DFT results

MoV4Ta (F-43m, #216), neutral vanadium-on-tantalum antisite defect, 24-atom supercell, referenced to the pure elements
functional: DFT-r2SCAN
remark: doubtful: it includes the strain energy of another functional's geometry
defect formation energy: 0.7 eV

ordered Hf0.5Zr0.5O2 (P-4m2, #115), neutral vacancy on the hafnium sublattice (V(Hf)), 24-atom supercell, referenced to the pure elements
functional: MACE-MPA-0 (machine-learned potential)
defect formation energy: 15.9 eV

Zn2CdMg3O6 (P3m1, #156), neutral vacancy on the zinc sublattice (V(Zn)) (site 2 of 2), 36-atom supercell, referenced to the pure elements
functional: PET-OMat-S+D3(BJ) (machine-learned potential)
defect formation energy: 5.3 eV

ordered HfS1.5Se0.5 (P3m1, #156), neutral sulfur-on-selenium antisite defect (S(Se)), 24-atom supercell, referenced to the pure elements
functional: DFT-PBE
remark: doubtful: it includes the strain energy of another functional's geometry
defect formation energy: -0.4 eV

Nb2TaTiN4 (P3m1, #156), neutral vacancy on the nitrogen sublattice (V(N)) (next to 3 Ta and 3 Ti), biaxially strained by +1.5% in the (0001) plane, supercell of 32 atoms, pure-element chemical potentials
functional: DFT-r2SCAN
defect formation energy: 3.2 eV

CrSi2 (I4/mmm, #139), neutral chromium-on-silicon antisite defect (Cr(Si)), 27-atom cell, Cr-rich growth conditions
functional: PET-OMat-S (machine-learned potential)
defect formation energy: 1.0 eV

ZnCdMgO3 (P3m1, #156), neutral vacancy on the cadmium sublattice (V(Cd)), 24-atom supercell, referenced to the pure elements
functional: MACE-MPA-0+D3(BJ) (machine-learned potential)
defect formation energy: 3.0 eV

In2SeS (R3m), neutral Se vacancy, 28-atom cell, from the pure elements
functional: PBE+D3(BJ)
defect formation energy: 1.9 eV

Ta2HfGe6 (C222, #21), neutral vacancy on the germanium sublattice (V(Ge)) (next to 5 Ge, 3 Hf and 2 Ta), 36-atom supercell, referenced to the pure elements
functional: LAK
remark: doubtful: it includes the strain energy of another functional's geometry
defect formation energy: 1.3 eV

wurtzite MgO, neutral copper interstitial (Cu(i)), 36-atom cell, O-rich growth conditions
functional: MACE-MPA-0 (machine-learned potential)
defect formation energy: 3.8 eV

ordered Ge1.5Si1.5N4 (Imm2, #44), neutral vacancy on the nitrogen sublattice (V(N)) (site 3 of 4), 28-atom supercell, referenced to the pure elements
functional: MACE-MPA-0 (machine-learned potential)
defect formation energy: 4.0 eV

Cu2OSe (P-4m2, #115), neutral interstitial oxygen (O(i)), 32-atom supercell, referenced to the pure elements
functional: SevenNet-0 (machine-learned potential)
defect formation energy: -0.1 eV

ordered W0.5Mo0.5N (P-6m2, #187), neutral tungsten-on-molybdenum antisite defect (W(Mo)), 36-atom supercell, referenced to the pure elements
functional: DFT-r2SCAN
defect formation energy: 0.6 eV

TaScN2 (P63/mmc, #194), neutral vacancy on the scandium sublattice (V(Sc)), 32-atom supercell, referenced to the pure elements
functional: SevenNet-0 (machine-learned potential)
defect formation energy: 4.3 eV

CuAl2 (Cmcm, #63), neutral vacancy on the aluminum sublattice (V(Al)) (next to 8 Al and 4 Cu), 36-atom cell, Al-rich growth conditions
functional: DFT-r2SCAN
defect formation energy: 0.5 eV

Ga2In3P3Sb2 (Cm, #8), neutral indium-on-gallium antisite defect (In(Ga)) (site 1 of 2), 30-atom supercell, referenced to the pure elements
functional: rSCAN
remark: doubtful: it includes the strain energy of another functional's geometry
defect formation energy: -0.2 eV